Calculated properties

[B1WC] NaPtPS4 [I4/mcm], at 1 GPa: calculated band-gap energy = 2.48 eV